First-principles data

When dissociation of adsorbed Si₃H₈ into adsorbed SiH₃SiH₂ and SiH₃ on the Si-terminated (112) surface of tetragonal WSi₂ carrying 14.5 F atoms per nm² (1.24 nm² surface supercell) is calculated with harmonic transition-state theory on r2SCAN+rVV10//rev-vdW-DF2 (remark: the same calculation in rev-vdW-DF2 missed its lab check on clean surfaces' barriers; the surface itself rearranges; the layer rearranges into a lower form than its reference; the layer has a lower arrangement that the search missed; counts from the reactant's rearranged layer; may include a further rebuilding of the surface; a lower path may have been missed; only an estimate, as no saddle converged), the 200 °C forward rate constant, log10(k/s⁻¹) is -16.8, the 300 °C forward rate constant, log10(k/s⁻¹) is -12.0 and the 400 °C forward rate constant, log10(k/s⁻¹) is -8.7.
We ran DD-r2SCAN on Re on Al's site in wurtzite AlN (space group P63mc) (net spin 1 μB at charge -1 and 0 μB at charge -2, in a metastable form at charge -1) (remark: a lower electronic state was found; such values missed their lab check) and found that its vertical transition energy for radiative electron capture, initial charge state -1 is 0.41 eV, its vertical optical transition energy for electron ionization at q = -2 is 2.39 eV, its photon energy of vertical emission on hole capture at charge -2, if radiative is 4.26 eV and its Franck-Condon photoionization energy for hole release from charge -1 is 6.23 eV.
We ran r2SCAN meta-GGA on an O atom (bonded to 3 In and 1 Zn; 3.02 Å from the defect) at an O vacancy (charge +2; the missing O was bonded to 1 In and 2 Ga; nearest metals Ga at 1.9 Å, Ga at 2.1 Å, In at 2.1 Å, In at 3.3 Å and Ga at 3.5 Å) in amorphous indium gallium zinc oxide with an atomic ratio of In:Ga:Zn = 3:2:1 (remark: such values missed their lab check; a learned potential made the glass; includes a lasting rearrangement of the glass) and found that its ¹⁷O C_Q is 3.42 MHz and its electric field gradient asymmetry parameter is 0.23.
When the reaction B-N-H* + BCl3 → B-N-BCl2* + HCl (next cycle's ligand exchange; following N-H* + BCl3 → N-BCl2* + HCl and then N-BCl2* + NH3 → N-BCl(NH2)* + HCl and then N-BCl(NH2)* + NH3 → N-B(NH2)2* + HCl; the grafted B is bonded to one NH of the surface) on (0001)-oriented beta-Si₃N₄ with surface concentrations of 6.0 NH₂/nm2 and 6.0 NH/nm2 (1.50 nm² surface cell) is calculated with transition-state theory on RPBE//r2SCAN+rVV10 (remark: r2SCAN+rVV10 missed its lab check on barriers), the common logarithm of the rate coefficient in s⁻¹ for reaction from the adsorbed state at T = 100 °C is 9.5, the common logarithm of the rate coefficient in s⁻¹ for reaction from the adsorbed state at T = 200 °C is 10.2, the common logarithm of the rate coefficient in s⁻¹ for reaction from the adsorbed state at T = 300 °C is 10.6 and the common logarithm of the rate coefficient in s⁻¹ for reaction from the adsorbed state at T = 400 °C is 11.0.
We ran r2SCAN+rVV10//rev-vdW-DF2 on the reaction Ru(CH2CHCHCH2)(PhEt)* + O* → Ru(CH2CHCCH2)(PhEt)* + OH* on Ru(10-15) precovered with 5.9 O per nm² (1.69 nm² cell, PhEt: ethylbenzene) (remark: the same calculation in rev-vdW-DF2 missed its lab check on clean surfaces' barriers; the layer rearranges into a higher form than its reference, and a lower one may exist; the search may have missed a lower arrangement of the layer; the clean surface's cell may differ in width) and found that its coverage-induced shift of the transition-state energy from its clean-surface value, both relative to the gas phase is 2.09 eV.
When a Zn atom (bonded to 4 O at 1.93 to 2.09 Å) in amorphous Ga-Zn-O with Ga:Zn = 1:5 (quenched structure 4, no defects) is calculated with LAK on r2SCAN geometries (remark: such values missed their lab check; a learned potential made the glass), the ⁶⁷Zn NQCC (C_Q) is 27.4 MHz.
When Sn on Hf's site next to Ta on Hf's site in monoclinic HfO2 (space group P21/c) (in its lowest form at each charge) is calculated with r2SCAN meta-GGA (remark: not checked against measurements), the relaxation volume ΔV_rel of the -1 charge state, Fermi energy at the valence band edge is 11.6 Å³, the defect relaxation volume in charge state -1 at E_F = E_CBM is 10.7 Å³, the formation energy shift per percent of tensile biaxial (001) strain, q = -1, at E_F = E_V is -127 meV/% and the formation energy change per unit tensile strain under [100] uniaxial stress, q = -1, E_F at the valence band maximum is -92 meV/%.
When Cr on La's site in hexagonal La2O3 (space group P-3m1) (net spin 0 μB at charge +3 and 1 μB at charge +2) is calculated with r2SCAN meta-GGA (remark: such values missed their lab check), the full width at half maximum of the emission band at 0 K for electron capture at charge +3 is 0.45 eV.